Computed values

Compound; Space group; Functional; Polycrystalline transverse sound velocity [km/s]; θD^el [K]
CsRb2Ag3AsP; R3m; PBEsol; 1.473; 159.5
Ti6Fe4AlIn; I4/mmm; SevenNet-0 (machine-learned potential); 1.950; 267.5